Simulation summary

r2SCAN on HSE06 geometries gives oxygen-site fluorine (F_O) in monoclinic O2Zr (charge 0, spin 1/2, on the O site with 3 Zr at a mean 2.09 Å, about C1 symmetry, nucleus: Zr with 6 O at 2.09 to 2.29 Å and 1 F at 2.22 Å, with the most spin) (remark: hardly checked against measurements for such a metal; much of the isotropic part may be the PAW potential's error; the isotropic part is numerically unsure by about 3 MHz; the orbital term is left out, and may be large; the isotropic part lacks core polarization; in a test radical the isotropic part was over 25% off the all-electron value) an isotropic ⁹¹Zr hyperfine coupling a of 45.9 MHz.